Computed values

- V2MoRu in P4/mmm, Ag substituting for Ru, 1 in 8: r2SCAN meta-GGA length of lattice vector a 4.281 Å, c-axis length 3.030 Å, mean dopant–neighbour distance over the 8 closest atoms 2.683 Å, volume change per atom 0.823 %
- CdZnO$_2$ in P2, monoclinic: r2SCAN meta-GGA length of lattice vector a 4.907 Å, cell parameter along the b axis 4.851 Å, c-axis length 7.454 Å
- cubic Laves phase LaRh$_2$: r2SCAN meta-GGA length of lattice vector a 7.651 Å [experimental value: a = 7.64 Å (C15 Cu2Mg type)]
- Cu$_2$ZnSiS$_2$Te$_2$ in C2, monoclinic: r2SCAN meta-GGA length of lattice vector a 12.40 Å, cell parameter along the b axis 5.604 Å, c-axis length 5.578 Å
- Ti$_2$Ir$_2$Au in P4/mbm, tetragonal: r2SCAN meta-GGA length of lattice vector a 7.360 Å, c-axis length 2.934 Å
- NbNiCuAl in F-43m, cubic: r2SCAN meta-GGA length of lattice vector a 6.004 Å, ρ 7.432 g/cm3, average nearest-neighbor distance ⟨d$_{NN}$⟩ 2.600 Å, closest atom–atom distance 2.600 Å
- Pb$_5$Sn$_3$SeTe$_7$ in R3m, rhombohedral: r2SCAN meta-GGA length of lattice vector a 4.543 Å, c-axis length 89.15 Å
- RhAu$_7$ in Fm-3m, cubic, Ag$_\text{Au}$ (next to 12 Au), 1 in every 28 substituted: r2SCAN meta-GGA length of lattice vector a 8.162 Å, mean dopant–neighbour distance over the 12 closest atoms 2.879 Å, volume change per atom -0.079 %
- SrMnAsO$_6$ in P312, trigonal: r2SCAN meta-GGA length of lattice vector a 4.896 Å, c-axis length 5.430 Å
- Co$_3$NiSiGe in Pmn2$_1$, orthorhombic: DFT (PBEsol) length of lattice vector a 3.696 Å, cell parameter along the b axis 4.941 Å, c-axis length 7.092 Å, ρ 8.622 g/cm3, average nearest-neighbor distance ⟨d$_{NN}$⟩ 2.313 Å, closest atom–atom distance 2.294 Å
- WMo$_3$S$_8$ in P-6m2, hexagonal: r2SCAN+D3(BJ) length of lattice vector a 3.169 Å, c-axis length 24.68 Å
- Sc$_3$SnO in C2/m, monoclinic, Ti$_\text{Sn}$, 1 in every 6 substituted: DFT (PBEsol) length of lattice vector a 8.787 Å, cell parameter along the b axis 8.787 Å, c-axis length 4.396 Å, mean dopant–neighbour distance over the 12 closest atoms 3.046 Å, volume change per atom -0.290 %
- Ba$_2$ZnSn in Fm-3m, cubic: r2SCAN meta-GGA length of lattice vector a 8.385 Å
- Co$_3$Pt$_2$NiSi$_3$ in P3m1, trigonal, Ga$_\text{Si}$ (next to 7 Co and 1 Pt), 1 in every 12 substituted: r2SCAN meta-GGA length of lattice vector a 3.823 Å, c-axis length 9.373 Å, mean dopant–neighbour distance over the 8 closest atoms 2.380 Å, volume change per atom 0.807 %
- bismuth tungstate in C2/m, monoclinic: r2SCAN meta-GGA length of lattice vector a 16.23 Å, cell parameter along the b axis 3.818 Å, c-axis length 8.254 Å, ρ 9.264 g/cm3, average nearest-neighbor distance ⟨d$_{NN}$⟩ 2.055 Å, conventional-cell β 102.0 deg [experimental value: Bi2WO6 (Pca21): density 9.5 g/cm³]
- Hf$_3$Pt$_2$NiAl$_3$ in P31m, trigonal: r2SCAN meta-GGA length of lattice vector a 7.049 Å, c-axis length 3.504 Å
- La2Cu3Ga in Fmmm, Pd substituting for Cu (site 2 of 2), 16.7% Pd: r2SCAN meta-GGA length of lattice vector a 7.959 Å, cell parameter along the b axis 8.693 Å, c-axis length 15.11 Å, mean dopant–neighbour distance over the 3 closest atoms 2.583 Å, volume change per atom 0.710 %
- Ni2Ge in P63/mmc, Pd substituting for Ge, 1 in 12: DFT (PBEsol) length of lattice vector a 3.987 Å, c-axis length 5.005 Å, mean dopant–neighbour distance over the 11 closest atoms 2.568 Å, volume change per atom 0.566 %
- Pd$_2$InSb in P2$_1$/c, monoclinic: DFT (PBEsol) length of lattice vector a 7.931 Å, cell parameter along the b axis 6.239 Å, c-axis length 6.144 Å, ρ 9.820 g/cm3, average nearest-neighbor distance ⟨d$_{NN}$⟩ 2.656 Å, conventional-cell β 90.11 deg
- LaCrB4 in No. 65: r2SCAN meta-GGA length of lattice vector a 7.737 Å, cell parameter along the b axis 9.502 Å, c-axis length 3.579 Å, ρ 5.911 g/cm3, average nearest-neighbor distance ⟨d$_{NN}$⟩ 1.990 Å, avg. distance from Cr to its 11 NNs 2.318 Å
- Y2Co4Si3P in P4mm, Al substituting for Co (next to 4 Si), 1 in 16: DFT (PBEsol) length of lattice vector a 3.826 Å, c-axis length 9.641 Å, mean dopant–neighbour distance over the 4 closest atoms 2.392 Å, volume change per atom 1.125 %
- MnAl in Pm-3m, Pt substituting for Mn, 12.5% Pt: r2SCAN meta-GGA length of lattice vector a 3.041 Å, mean dopant–neighbour distance over the 8 closest atoms 2.629 Å
- TiCoPtAl in I-4m2, tetragonal, Zr$_\text{Ti}$, 1 in every 8 substituted: r2SCAN meta-GGA length of lattice vector a 3.949 Å, c-axis length 7.060 Å, mean dopant–neighbour distance over the 12 closest atoms 2.752 Å, volume change per atom 1.502 %
- Ag$_2$InAsTe$_4$ in I-4, tetragonal, P$_\text{As}$, 1 in every 4 substituted: r2SCAN meta-GGA length of lattice vector a 6.558 Å, c-axis length 12.55 Å, mean dopant–neighbour distance over the 4 closest atoms 2.728 Å, volume change per atom -0.558 %